First-principles data

Formula, System, Functional, Remark, Bond distance R(O–Ru) [Å], Height above the topmost non-hydrogen atom of the adsorbate-free surface [Å]
"Cl/Ge(100)-(2×1) (1 ML, one Cl per dimer atom)", "O atom (in O4Ru; bonded to Ru) of reacted RuO4 (inserted into a surface bond), adsorption density 0.78 nm⁻²", r2SCAN+rVV10, other products may be lower, 1.63, 0.7